formula; symmetry; theory; result
Yb4Rh7Sb6; Im-3m, cubic; DFT (r2SCAN); "V_zz at the Sb nucleus 7.84 ×10²¹ V/m²; η_Q(Sb) 0.00; magnitude of C_Q(Sb) 103 MHz; highest nuclear quadrupole resonance frequency of antimony 30.9 MHz"
Ca2Cu3AgGa4; P-4m2, tetragonal; DFT (r2SCAN); "V_zz at the Ca nucleus 1.10 ×10²¹ V/m²; η_Q(Ca) 0.07; magnitude of C_Q(Ca) 1.09 MHz; highest nuclear quadrupole resonance frequency of calcium 0.233 MHz"
Ca2Au4Zn3In; P-4m2, tetragonal; DFT (r2SCAN); "V_zz at the Ca nucleus 1.38 ×10²¹ V/m²; η_Q(Ca) 0.07; magnitude of C_Q(Ca) 1.36 MHz; highest nuclear quadrupole resonance frequency of calcium 0.291 MHz; V_zz at the In nucleus -7.34 ×10²¹ V/m²; η_Q(In) 0.00"
Y2Au4AlSi3; P-4m2, tetragonal; DFT (r2SCAN); "V_zz at the Y nucleus 3.39 ×10²¹ V/m²; η_Q(Y) 0.59; V_zz at the Al nucleus -2.10 ×10²¹ V/m²; η_Q(Al) 0.00; magnitude of C_Q(Al) 7.46 MHz; highest nuclear quadrupole resonance frequency of aluminum 2.24 MHz"